First-principles data

r2SCAN gives CsSc4Ir2Sn2 [P4/mmm] a density of 6.27 g/cm³, an energy above competing phases of 214 meV/atom, a cohesive energy of 4.80 eV/atom and a states at Fermi level of 0.45 per eV per atom.

r2SCAN predicts that V11S16 [P-1] has a density of 3.87 g/cm³, an energy above competing phases of 5 meV/atom, a cohesive energy of 4.90 eV/atom and a states at Fermi level of 0.19 per eV per atom.

r2SCAN predicts that magnesium orthotitanate [P2/c, no. 13] has a density of 3.55 g/cm³, an energy above competing phases of 15 meV/atom and a cohesive energy of 5.93 eV/atom. Experimentally, Mg2TiO4 (spinel, Fd-3m) has a density of 3.53 g/cm³ (X-ray density).

r2SCAN gives Sm18Si4As17 [R-3m] a density of 6.78 g/cm³, an energy above competing phases of 37 meV/atom and a states at Fermi level of 0.12 per eV per atom.

r2SCAN predicts that Al3 B20 Hf7 [P-6m2, no. 187] has a density of 8.86 g/cm³, an energy above competing phases of 52 meV/atom, a cohesive energy of 6.69 eV/atom and a states at Fermi level of 0.14 per eV per atom.

r2SCAN+rVV10 gives Br2 Po2 Sr3 [R-3m, no. 166] a density of 5.40 g/cm³, an energy above competing phases of 19 meV/atom and a cohesive energy of 3.98 eV/atom.

r2SCAN+rVV10 gives Rb1 Te20 Y7 [Cm, no. 8] a density of 6.14 g/cm³, an energy above competing phases of 18 meV/atom, a cohesive energy of 4.05 eV/atom and a states at Fermi level of 0.13 per eV per atom.

r2SCAN predicts that Mg1 Ru1 Sb1 [F-43m, no. 216] has a density of 6.90 g/cm³, an energy above competing phases of 201 meV/atom, a cohesive energy of 3.68 eV/atom and a states at Fermi level of 0.61 per eV per atom.

r2SCAN gives γ-cuprous bromide a density of 5.28 g/cm³ and a cohesive energy of 2.94 eV/atom. When it is measured, the density is 5.26 g/cm³ (sphalerite, shock-synthesized, metastable contracted cell) and the cohesive energy is 132.8 kcal/mol.

r2SCAN gives Ni2CuAl [P-3m1] a density of 7.66 g/cm³, an energy above competing phases of 32 meV/atom, a cohesive energy of 4.55 eV/atom and a states at Fermi level of 0.47 per eV per atom.

r2SCAN gives B1 Ni8 Pt8 [I4/mmm, no. 139] a density of 15.61 g/cm³, an energy above competing phases of 38 meV/atom, a cohesive energy of 5.35 eV/atom and a states at Fermi level of 0.82 per eV per atom.

r2SCAN gives body-centered cubic sodium a density of 1.01 g/cm³, a cohesive energy of 1.08 eV/atom and a states at Fermi level of 0.447 per eV per atom. As measured, it has a density of 970 kg/m³ (at STP) and a cohesive energy of 1.13 eV per atom (0 K).

r2SCAN predicts that Co6 Ge6 Ti1 [P6/mmm, no. 191] has a density of 8.50 g/cm³, an energy above competing phases of 78 meV/atom, a cohesive energy of 4.46 eV/atom and a states at Fermi level of 0.43 per eV per atom.

r2SCAN gives Ba3 Mo1 N4 [Pbca, no. 61] a density of 5.44 g/cm³, an energy above competing phases of -62 meV/atom and a cohesive energy of 4.95 eV/atom.

r2SCAN predicts that Ni2 Rh1 Sb3 Y3 [I-4m2, no. 119] has a density of 7.19 g/cm³, an energy above competing phases of 28 meV/atom, a cohesive energy of 4.86 eV/atom and a states at Fermi level of 0.49 per eV per atom.

r2SCAN predicts that Ge1 Mo2 Si3 [P4mm, no. 99] has a density of 7.01 g/cm³, an energy above competing phases of 33 meV/atom, a cohesive energy of 5.21 eV/atom and a states at Fermi level of 0.07 per eV per atom.

r2SCAN+rVV10 gives zirconium monotelluride [I4_1md, no. 109] a density of 7.55 g/cm³, an energy above competing phases of 14 meV/atom, a cohesive energy of 5.30 eV/atom and a states at Fermi level of 0.05 per eV per atom.

r2SCAN gives Cu8 Lu7 Pt16 Ti1 [P4/mmm, no. 123] a density of 16.04 g/cm³, an energy above competing phases of 23 meV/atom, a cohesive energy of 5.80 eV/atom and a states at Fermi level of 0.21 per eV per atom.

r2SCAN predicts that Cs1 Ge12 La5 Ni12 [P2/c, no. 13] has a density of 7.18 g/cm³, an energy above competing phases of 24 meV/atom, a cohesive energy of 4.70 eV/atom and a states at Fermi level of 0.64 per eV per atom.

r2SCAN+rVV10 predicts that Sb2 Sc1 Y1 [R-3m, no. 166] has a density of 5.73 g/cm³, an energy above competing phases of 10 meV/atom, a cohesive energy of 4.78 eV/atom and a states at Fermi level of 0.13 per eV per atom.

r2SCAN+rVV10 gives As2 Ca7 Si2 [Fd-3m, no. 227] a density of 2.35 g/cm³, an energy above competing phases of 86 meV/atom and a cohesive energy of 3.70 eV/atom.

revTPSS gives Ir1 La2 [R-3m, no. 166] a density of 8.51 g/cm³ and a states at Fermi level of 1.05 per eV per atom.

r2SCAN predicts that Ta5WAs2 [P4/mmm] (no spin) has a density of 15.18 g/cm³, a cohesive energy of 6.83 eV/atom and a states at Fermi level of 0.59 per eV per atom.

r2SCAN+rVV10 predicts that PdTe3 [P-3m1] has a density of 7.77 g/cm³, an energy above competing phases of 28 meV/atom, a cohesive energy of 3.22 eV/atom and a states at Fermi level of 0.37 per eV per atom.

r2SCAN gives K2Dy2Cu4Sc2S9 [C2/m] a density of 4.50 g/cm³ and an energy above competing phases of -8 meV/atom.

r2SCAN predicts that N5 Sc3 Ti3 [R3m, no. 160] has a density of 4.68 g/cm³, an energy above competing phases of 37 meV/atom, a cohesive energy of 6.47 eV/atom and a states at Fermi level of 0.37 per eV per atom.

r2SCAN gives Ge2 N4 Po1 Te1 Zr12 [Pmm2, no. 25] a density of 7.62 g/cm³, an energy above competing phases of 43 meV/atom, a cohesive energy of 6.18 eV/atom and a states at Fermi level of 0.33 per eV per atom.

r2SCAN+rVV10 predicts that Ga1 Ge1 V1 [Fdd2, no. 43] has a density of 7.37 g/cm³, an energy above competing phases of 84 meV/atom, a cohesive energy of 4.22 eV/atom and a states at Fermi level of 0.31 per eV per atom.

r2SCAN predicts that Co2 O4 Pd1 [P-3m1, no. 164] has a density of 6.73 g/cm³, an energy above competing phases of 75 meV/atom, a cohesive energy of 4.60 eV/atom and a states at Fermi level of 0.33 per eV per atom.

r2SCAN+rVV10 predicts that Ge1 Mn1 O4 [Pnma, no. 62] has a density of 5.57 g/cm³, an energy above competing phases of 16 meV/atom and a cohesive energy of 5.13 eV/atom.

r2SCAN+D4 predicts that BiCdO2Br [P4mm] has a density of 6.78 g/cm³.

r2SCAN+rVV10 predicts that O5 Sb1 V1 [P2_1/c, no. 14] has a density of 5.57 g/cm³, an energy above competing phases of 31 meV/atom and a cohesive energy of 5.12 eV/atom.